{"compound": "the reaction SiCl2N(CH3)2* → SiClN(CH3)2* + Cl* on Si-terminated hexagonal MoSi2(10-11)", "method": "optB88-vdW//rev-vdW-DF2", "remark": "not checked against measurements", "reaction energy (each species adsorbed separately) [eV]": -0.54}
{"compound": "a-SiO2 (4.1 OH/nm²)", "system": "O atom (in a molecule with no bond to the surface; bonded to C; one of 2 alike) of intact adsorbed RuCpEt(CO)2, coverage 0.69 per nm²", "method": "HSE06 ΔSCF on r2SCAN+rVV10 geometries", "remark": "not checked against measurements; one small patch, and a learned potential made the glass; the surface is metastable, as it has a lower form", "core-level O 1s binding-energy shift (relative to O bonded to C in gaseous RuCpEt(CO)2) [eV]": -0.58}
{"compound": "a-In–Ga–Zn–O with cation ratio In:Ga:Zn = 3:1:1", "system": "O atom (bonded to 2 In and 2 Zn; 3.83 Å from the defect) at interstitial H (charge -1; as H on metal; nearest metals Ga at 1.7 Å, In at 1.8 Å, Zn at 2.7 Å, In at 3.2 Å and In at 3.3 Å)", "method": "DFT-r2SCAN", "remark": "such values missed their lab check; a learned potential made the glass; usually not the lowest form at this charge", "quadrupole coupling C_Q of ¹⁷O [MHz]": 4.25, "field-gradient asymmetry η": 0.24}
{"compound": "a-In–Ga–Zn–O with cation ratio In:Ga:Zn = 1:3:2", "system": "O atom (bonded to 2 Ga and 1 Zn; 3.70 Å from the defect) at interstitial H (charge -1; as a hydroxyl; nearest metals Zn at 2.5 Å, In at 2.7 Å, Ga at 2.8 Å, In at 2.8 Å and In at 3.0 Å)", "method": "DFT-r2SCAN", "remark": "not checked against measurements; a learned potential made the glass; metals trap two of the electrons, and in HSE06 such forms are almost never as stable as charge +1; includes a lasting rearrangement of the glass; without the cell's charged background, about 0.2 eV higher per unit of positive charge; with the core hole its sign may differ", "initial-state O 1s binding-energy shift (relative to its element's mean in the defect-free film) [eV]": 0.03, "initial-state O 1s binding-energy shift (relative to the same atom without the defect) [eV]": 0.00}
{"compound": "a-In–Ga–Zn–O with cation ratio In:Ga:Zn = 2:1:1", "system": "O atom (bonded to 1 In, 1 Ga and 1 Zn at 1.83 to 2.09 Å), defect-free, quenched sample 1", "method": "HSE06 on r2SCAN geometries", "remark": "such values missed their lab check; a learned potential made the glass", "quadrupole coupling C_Q of ¹⁷O [MHz]": 5.44}
{"compound": "non-crystalline SiOCN with 11 atom % H (represented by Si40O40N18C10H14)", "system": "reaction Si-C + H2 → Si-H + H-C of one molecule with one Si-C bond, at one 1.98 Å bond picked for a low transition state, with the attacked Si bonded to 2 O, 1 N and 1 C, and the leaving C to 2 H and 2 Si at angles of 97°, 109° and 140° to the bond", "method": "transition-state theory on r2SCAN+rVV10", "remark": "not checked against measurements; the glass is a bond-switching model; other bonds change too; may be several orders of magnitude too high; no tunnelling or back reaction", "log10 of the rate constant in s⁻¹ (once the molecule is beside the bond, 25 °C)": -19.2, "log10 of the rate per bond in s⁻¹ (in equilibrium with the gas at 1 bar, 25 °C)": -22.7}
{"compound": "the reaction MoH* + H* → Mo* + H2* on Si-terminated Mo5Si3(110)", "method": "harmonic transition-state theory on optB88-vdW//rev-vdW-DF2", "remark": "the same calculation in rev-vdW-DF2 missed its lab check on barriers; only an estimate, as no saddle converged", "log10 of the forward rate constant in s⁻¹ (200 °C, per site at unit coverages)": 2.5, "log10 of the forward rate constant in s⁻¹ (300 °C, per site at unit coverages)": 4.4, "log10 of the forward rate constant in s⁻¹ (400 °C, per site at unit coverages)": 5.8, "log10 of the backward rate constant in s⁻¹ (300 °C, per site at unit coverages)": 10.0}
{"compound": "gas-phase reaction TiCpBr3 → TiCpBr2 + Br", "method": "CCSD(T)//PBE0-D3(BJ)", "bond dissociation enthalpy at 298 K [kJ/mol]": 296.1}
{"compound": "amorphous In-Ga mixed oxide with a molar In-to-Ga ratio of 1:5", "system": "In atom (neighbours O at 2.05, 2.10, 2.11, 2.16, 2.25 and 2.36 Å; nearest metal Ga at 3.00 Å), defect-free, quenched sample 1", "method": "r2SCAN ΔSCF", "remark": "not checked against measurements; a learned potential made the glass", "core-level In 3d binding-energy shift (relative to its element's mean in the defect-free film) [eV]": -0.38}
{"compound": "gas-phase dissociation BMeBr2⁻ → BBr2⁻ + CH3", "method": "ωB97M-V//ωB97X-D3(BJ)", "remark": "not checked against measurements", "dissociation energy at 0 K [eV]": 3.15}
{"compound": "diamond cubic silicon", "space_group": "Fd-3m, #227", "system": "C_i center, charge +1, C2v symmetry", "method": "PBEsol at r2SCAN's lattice", "bond length C-Si (the shortest at the defect, 64-site cell) [Å]": 1.777}
{"compound": "InGaZnO4 with an amorphous structure", "system": "O atom (bonded to 2 In and 1 Ga; 3.07 Å from the defect) at an O vacancy (charge +2; the missing O was bonded to 2 In, 1 Ga and 1 Zn; nearest metals Zn at 2.5 Å, In at 2.5 Å, Ga at 2.7 Å, In at 2.8 Å and Zn at 3.1 Å)", "method": "HSE06 on r2SCAN geometries", "remark": "such values missed their lab check; a learned potential made the glass", "quadrupole coupling C_Q of ¹⁷O [MHz]": 6.37}
{"compound": "C", "space_group": "Fd-3m", "system": "Cd on C's site, in its lowest form at each charge", "method": "DFT-HSE06", "lowest principal value of the elastic dipole (positive if it expands the crystal) (charge 0) [eV]": 39.4, "middle principal value of the elastic dipole (positive if it expands the crystal) (charge 0) [eV]": 39.4, "highest principal value of the elastic dipole (positive if it expands the crystal) (charge 0) [eV]": 52.6}
{"compound": "gas-phase ion-pair formation e⁻ + AlMe2(iBu) → AlMe(iBu)⁺ + CH3⁻ + e⁻", "method": "r2SCAN-D4//ωB97X-D3(BJ)", "remark": "not checked against measurements", "thermochemical threshold energy at 0 K [eV]": 9.24}
{"compound": "aqueous cleavage of the Si-N bond of Si(NH2)3-NHSiH3 (a cluster model of silicon nitride) by H2O2 (keeping its O-O bond)", "system": "3 further explicit waters, etchant at 1 mol/L, associative path", "method": "LC-ωPBE-D3(BJ)/SMD//B3LYP-D4", "remark": "this method missed its lab check", "Gibbs energy of the reactant complex relative to the separated reactants (25 °C) [kJ/mol]": 15.3, "Gibbs energy of the first transition state relative to the separated reactants (Si-O forms, 25 °C) [kJ/mol]": 53.6, "Gibbs energy of the first intermediate relative to the separated reactants (adduct, 25 °C) [kJ/mol]": -9.2, "Gibbs energy of the second transition state relative to the separated reactants (H transfer, 25 °C) [kJ/mol]": 37.9, "Gibbs energy of the second intermediate relative to the separated reactants (adduct, 25 °C) [kJ/mol]": 28.0, "Gibbs energy of the third transition state relative to the separated reactants (Si-N breaks, 25 °C) [kJ/mol]": 41.2}
{"compound": "Ga-site Mg paired with Ga-site Hf at the (10-10) 180° domain boundary in GaN (wurtzite)", "system": "the zigzag inversion boundary IDB*, charge 0, defect at (0.333, 0.667, 0) and (-0.667, -0.333, 0) of the non-polar parent's cell, one defect per 99 Å² of wall, wall moving held flat", "method": "HSE06 on r2SCAN+rVV10 geometries", "remark": "not checked against measurements", "highest overall climb for the wall to pass the defect (easier direction) [eV]": 3.574, "highest overall climb for the wall to pass the defect (harder direction) [eV]": 3.677, "barrier for the same area of wall without the defect [eV]": 3.425}
{"compound": "aqueous [Y(C3H2O4)(H2O)5]⁺", "system": "capped trigonal prismatic, singlet, ligand bound by 2 carboxyl O; ligand, in any protonation state: malonate", "method": "B3LYP-D4/C-PCM with no outer waters", "highest harmonic wavenumber [cm-1]": 3836}
{"compound": "a-In–Ga–Zn–O with cation ratio In:Ga:Zn = 10:1:1", "system": "mean spectrum of 32 random O atoms, defect-free, 1 eV broadening, energy scale calibrated to ZnO's measured peak", "method": "LAK with a full core hole on r2SCAN geometries", "remark": "such values missed their lab check; a learned potential made the glass", "onset of the O K-edge absorption (where the cross-section reaches 0.25 Mb) [eV]": 531.35, "centroid of the O K-edge absorption (over 528 to 548 eV) [eV]": 538.29, "peak energy of the O K-edge absorption (1st of 2 peaks) [eV]": 533.3, "peak energy of the O K-edge absorption (2nd of 2 peaks) [eV]": 538.2}
{"compound": "magnesium interstitial in amorphous Ru50Ta50", "system": "relaxed from the largest voids, mean over sites", "method": "PBEsol on r2SCAN geometries", "remark": "not checked against measurements; a learned potential made the glass; other atoms move most in some hops", "solution energy at the easiest hop's saddle (against bulk Mg) [eV]": 2.54}
{"compound": "(001)-oriented rock-salt MgO/BeO superlattice", "system": "1 and 1 cation planes in turn, stress-free, space group P21, pseudocubic axes a ≤ b, single domain at 0 K and fixed strain", "method": "DFT (LDA)", "remark": "not checked against measurements; the rock-salt cell is probably only metastable; r2SCAN+rVV10 misses the rise in permittivity seen in real (Be,Mg)O films", "mean static permittivity": 7.69, "static permittivity normal to the layers": 7.57, "static permittivity along a": 7.28, "static permittivity along b": 8.20, "static permittivity along c": 7.59}
{"compound": "the aqueous equilibrium [Zn(H2O)6]²⁺ + C7H5O2⁻ ⇌ [Zn(C7H5O2)(H2O)5]⁺ + H2O", "system": "ligand, in any protonation state: benzoate", "method": "PBE0-D3(BJ)/SMD//B3LYP-D4 with no outer waters", "remark": "the same calculation in ωB97M-V/SMD missed its lab check; the method's mean absolute error on like measurements is 8.8 log units", "log10 of the binding constant at 25 °C": 6.6}
{"compound": "2H-WSe2 (P63/mmc) with N on 6.25% of the Se sites (2.0×10²¹ cm⁻³)", "system": "bulk layered crystal, periodic array of neutral dopants, at the undoped r2SCAN+rVV10 lattice, no spin-orbit coupling", "method": "HSE06 on r2SCAN+rVV10 geometries", "remark": "not checked against measurements; its carriers are neither clearly free nor bound; the valence band edge is ill-defined", "shift on doping of the lowest level into which the valence band edge splits [eV]": -0.441, "spectral weight of the lowest level into which the valence band edge splits [%]": 53, "shift on doping of the second-lowest level into which the valence band edge splits [eV]": 1.347, "spectral weight of the second-lowest level into which the valence band edge splits [%]": 37}
{"compound": "antipolar orthorhombic (Pbca) ZrO2 with Sr on 6.25% of the cation sites and compensating vacancies on 3.12% of the O sites, with the dopants filling adjacent cation planes in turn, normal to the polar phase's c axis", "system": "stress-free, Zr30Sr2O62 cell", "method": "r2SCAN+rVV10", "remark": "not checked against measurements", "shortest edge of the pseudocubic cell [Å]": 5.057, "middle edge of the pseudocubic cell [Å]": 5.135, "longest edge of the pseudocubic cell [Å]": 5.274}
{"compound": "Re2ScO6", "space_group": "P21/c, #14", "system": "r2SCAN structure, axes b < c < a", "method": "r2SCAN+SOC", "mean Fermi velocity [×10⁵ m/s]": 2.36}
{"compound": "4H-silicon carbide", "system": "H_i–N_i complex, 4H polytype, charge +1, spin 1/2, about Cs symmetry, nucleus: Si with 1 N at 1.75 Å and 3 C at 1.84 to 1.88 Å, 1.75 Å from the atom with the most spin", "method": "DFT-HSE06", "remark": "the isotropic part lacks core polarization", "isotropic ²⁹Si hyperfine coupling a [MHz]": 17.6, "axial ²⁹Si hyperfine coupling b (A∥ = a + 2b) [MHz]": 0.30}
{"compound": "β-Si3N4(0001) with 6.0 NH2 and 6.0 NH per nm²", "system": "reaction N-SiHCl2* + NH3 → N-SiHCl(NH2)* + HCl (co-reactant's ligand exchange; following N-H* + SiHCl3 → N-SiHCl2* + HCl; the grafted Si is bonded to one NH of the surface), 1.50 nm² cell", "method": "transition-state theory on rev-vdW-DF2//r2SCAN+rVV10", "remark": "r2SCAN+rVV10 missed its lab check on barriers; the products lie above the transition state", "log10 of the rate constant of crossing the barrier in s⁻¹ (from the adsorbed state, 300 °C)": 11.9}
{"compound": "gas-phase reaction TiMe(OMe)3 → Ti(OMe)3 + Me", "method": "ωB97M-V//PBE0-D3(BJ)", "bond dissociation enthalpy at 298 K [kJ/mol]": 231.8, "Gibbs energy of reaction at 298 K and 1 bar [kJ/mol]": 175, "Gibbs energy of reaction at 500 K and 1 bar [kJ/mol]": 136, "Gibbs energy of reaction at 700 K and 1 bar [kJ/mol]": 97}
{"compound": "NiAl(110), terrace coverage 4.3 F/nm²", "system": "etch step *AlF2 + *F → AlF3(g) (the Al is an adatom, and takes F from the terrace), 0.92 nm² cell", "method": "r2SCAN+rVV10", "remark": "the saddle may be that of another motion", "zero-point correction to the activation barrier [eV]": -0.01}
{"compound": "electron-impact ion-pair formation from gas-phase HfCl3(OH) yielding HfCl3⁺ and OH⁻", "method": "B2GP-PLYP-D3(BJ)//ωB97X-D3(BJ)", "remark": "not checked against measurements", "thermochemical threshold energy at 0 K [eV]": 11.83}
{"compound": "the reaction AlH2(acac)* → AlH(acac)* + H* on Al-terminated θ-CuAl2(001)", "system": "acac: acetylacetonate", "method": "RPBE//rev-vdW-DF2", "remark": "the surface itself rearranges", "activation barrier from the adsorbed reactant [eV]": 0.71}
{"compound": "hydroxyl-terminated hexagonal La2O3(0001) with a surface OH density of 10.0 nm⁻²", "system": "band of the O-H stretch of hydrogen-bonded OH bonded to three La (one mode per cell), 1.2 nm² cell", "method": "DFT-PBEsol", "remark": "one of several forms of this termination", "mean length of the stretching bonds [Å]": 1.016}
{"compound": "reaction AlOF2⁺(g) → AlF2⁺(g) + O(g)", "method": "ωB97M-V//ωB97X-D3(BJ)", "remark": "not checked against measurements", "dissociation energy at 0 K [eV]": 1.17}